Calculated properties

α-cristobalite SiO2(101) surface with 4.9 NH2 groups per nm², aniline adsorbed, simulation cell cross-section 1.63 nm² by r2SCAN+rVV10 (remark: the slab has a lower form; the surface is metastable, as it has a lower form) -> shortest hydrogen–oxygen distance, from the molecule to the surface 2.18 Å, shortest nitrogen–hydrogen distance, from the molecule to the surface 2.35 Å, shortest hydrogen–nitrogen distance, from the molecule to the surface 2.37 Å, Bader charge of the adsorbate 0.00 e
one Mo atom on free-standing monolayer 1H-MoSe2 with a vacancy of one Mo and three of its Se neighbours (cut from the upper face) by r2SCAN+rVV10 (remark: not checked against measurements; a lower path may be missing; leaving the opening costs more) -> penetration barrier from above, relative to the landing site 1.11 eV, energy barrier for penetration through the sheet from below, measured from the landing site 1.06 eV
cubic TiN (Fm-3m), neutral Ti vacancy defect, μ_Ti taken from the elemental phase by r2SCAN (remark: not checked against measurements) -> ΔE_f 3.05 eV
polar o-ZrO2 with 6.25% of the cations replaced by Ti, epitaxial constraint: polar phase (001), biaxial strain -3%, orientation of lowest energy for this phase, 1 SQS, Zr30Ti2O64 by r2SCAN (remark: not checked against measurements) -> short lattice constant of the pseudocubic cell 4.901 Å, second-longest pseudocubic lattice parameter 5.129 Å, longest pseudocubic axis 5.334 Å
Pca2_1 Hf0.5Zr0.5O2(001) ferroelectric capacitor with CoAl(110) top and bottom electrodes in short circuit, 8 cation planes thick, ordered alloy, CsCl-type CoAl strained to fit the film, abrupt single-domain model, polarization counted from cubic fluorite, polarized from bottom to top, with one O moved from the film's outermost layer into the electrode at the bottom interface, one per 79 Å², neutral cell by r2SCAN+rVV10 (remark: not checked against measurements; the electrode is strained by up to 6.9%) -> distance between the vacant site and its nearest Zr neighbour in the relaxed structure 1.99 Å, distance between the vacant site and its nearest O neighbour in the relaxed structure 2.21 Å, distance between the vacant site and its nearest Hf neighbour in the relaxed structure 2.33 Å, distance between the vacant site and its nearest Co neighbour in the relaxed structure 1.66 Å, distance between the vacant site and its nearest Al neighbour in the relaxed structure 2.08 Å, distance from the moved O to the nearest O (after relaxation) 2.33 Å
gaseous GeHI2⁻, singlet, anion of: diiodogermyl radical by ωB97X-D3(BJ) -> q_Hirshfeld(Ge) -0.10 e, q_Hirshfeld(H) -0.14 e, Hirshfeld charge q(I) per atom -0.38 e
cubic Cu (Fm-3m), freestanding 3.1 nm (111) film, 15 ML, T = 300 K, I ∥ [1-21] by PBEsol on rescaled r2SCAN geometries (remark: not checked against measurements) -> width-normalised Sharvin conductance G_Sh/W 43.6 G₀/nm, conductance per unit cross-section in the ballistic limit 1.10 ×10¹⁵ S/m², area-normalized ballistic conductance relative to bulk 0.963, relative conductivity σ/σ_bulk (constant-τ approximation, same τ for both) 0.935
O vacancy in the near-interface region of SiO2 on polar-face GaN, 4.8 Å inside the a-SiO2 layer, measured from interface 2 with the N-face (000-1) of GaN, site bonded to 2 Si atoms by HSE06 (remark: one site in one model) -> total spin magnetization in charge state +2 0.00 Bohr magnetons, d_min(Si–Si) across the vacancy, q = +2 4.12 Å